Computed values

At the DFT-HSE06 level, CsRbI2Cl12 [R-3m] shows a calculated band gap Eg of 2.98 eV. At the DFT-r2SCAN level, a Ta dopant on a vanadium site (Ta_V) (site 1 of 2) in HfV2MoO6 [R3, #146] (1/8 substitution) (remark: doubtful: two programs disagree under PBEsol) shows an a-axis length of 5.192 angstrom, a unit-cell parameter c of 14.60 angstrom and a doped-site bond distance d_avg, averaged over the 6 nearest neighbours of 2.025 angstrom. At the DFT-HSE06 level, the (001) face of MgPd2 [Pnma, #62] (16.2 Å thick film) shows a calculated band gap Eg of 0.00 eV. According to SOGGA, the (110) face of CaCuBi [F-43m, #216] (11.6 Å thick film) (remark: doubtful) has a WF of 3.34 eV. According to DFT-r2SCAN, the (001) face of Ta4Mo [I4/mmm, #139] (8.2 Å thick film) has an average nearest-neighbor distance of 2.762 angstrom, a slab thickness d between the centres of the outermost atoms of 6.219 angstrom and a min. internuclear distance of 2.752 angstrom. At the DFT-HSE06 level, PdTeI [P42/mmc] shows an electronic density of states near the Fermi level (within about 0.4 eV) of 0.265 states/eV per atom. According to vdW-DF-C09, AgCu2Al [Pmmn, #59] has a calculated band gap Eg of 0.00 eV. According to PET-OMat-S (machine-learned potential), the (10-11) face of Rh4NiSi2 [R-3m, #166] (10.3 Å thick film) has a surface formation energy of 1.96 J m⁻². At the DFT (LDA) level, an As dopant on a Se site (As_Se) in CsHg2InSe4 [I222, #23] (1/16 substitution) shows a total magnetization of the cell of 1 Bohr magnetons and a highest spin magnetic moment among all atomic sites of 0.849 Bohr magnetons. At the r2SCAN+D3(BJ) level, a neutral missing Zn atom (v_Zn) in Zn2Ga3Al6 [R-3m, #166] (44-atom supercell, referenced to the pure elements) shows an E_f of 0.52 eV. At the DFT-PBEsol level, the (110) face of Ti4CuGa5 [P4/m, #83] (17.5 Å thick film) shows an electronic density of states near the Fermi level (within about 0.2 eV) of 0.767 states/eV per atom. At the DFT-PBEsol level, Li4AgCu [Amm2, #38] shows an E_form of -0.05 eV/atom. According to DFT-HSE06, a Ta dopant on a Mg site (Ta_Mg) in double perovskite MgLa2GeO6 (1/4 substitution) has a substitutional energy of 4.77 eV. According to DFT-r2SCAN, the (101) face of Zr5RuFe4 [P4/mmm, #123] (6.2 Å thick film) has a WF of 3.67 eV. According to DFT-HSE06, CsRbMgMnF6 [Pmmm, #47] has a net magnetic moment μ of 0.50 μB per atom. At the rev-vdW-DF2 level, Sn2S3Te [P3m1, #156] shows an electronic density of states near the Fermi level (within about 0.4 eV) of 0.294 states/eV per atom. At the DFT (LDA) level, a neutral Cd-on-Te antisite (Cd_Te) (site 6 of 6) in Cd8SSeTe6 [Cm, #8] (32-atom simulation cell) (remark: doubtful: the k-points may have missed a band edge, or a crossing of bands) shows a calculated largest energy gap near the Fermi level of 0.293 eV and a calculated energy separation between the highest filled and lowest empty states of 0.293 eV. According to SCAN, a Ge dopant on a P site (Ge_P) in low-temperature monoclinic bismuth phosphate (1/4 substitution) has a total magnetization of the cell of 0.929 Bohr magnetons and a highest spin magnetic moment among all atomic sites of 0.166 Bohr magnetons. At the DFT-HSE06 level, the (110) face of Co2ZnGe [P4/mmm, #123] (4.0 Å thick film) shows a net magnetic moment μ of 0.91 μB per atom. At the DFT-r2SCAN level, KAsH [P1, #1] shows a calculated band gap Eg of 1.67 eV. According to DFT-HSE06, the (001) surface of Ca2RhF8 [C2/m] (4.2 Å film) has a net magnetic moment μ of 0.09 μB per atom. At the DFT-HSE06 level, Li substituting for Si in hexagonal diamond Si [P63/mmc] (1 in 48) (remark: doubtful) shows a total magnetization of the cell of 1 Bohr magnetons. At the DFT-HSE06 level, the (100) face of NaBeP [P4/nmm, #129] (13.1 Å thick film) shows an ionization energy of 4.04 eV. At the SevenNet-0 (machine-learned potential) level, Ge substituting for Co in Co2AlSi2 [P-3m1] (1 in 12) shows a substitutional energy of 2.57 eV.